[DFT-r2SCAN] TiO2 (titania) [P21/m], (101) surface (remark: perhaps lowered by a distortion): surface energy σ = 0.46 J m-2; vs experiment: TiO2 (rutile, P42/mnm): mean surface energy 2.2 J/m² (anhydrous surface)
[DFT-HSE06] zircon gadolinium vanadate (remark: the magnetic order is undecided): maximum local moment m_max = 6.89 μ_B, μ_0M = 0.00 T, energy of the lowest non-ferromagnetic order relative to the ferromagnetic state = -1 meV per magnetic atom
[DFT-r2SCAN] SnMgF4 [P-1]: B_0 = 38 GPa
[DFT-r2SCAN] W7Ti2N10 [P4/mbm], non-spin-polarized: heat of formation = -0.76 eV/atom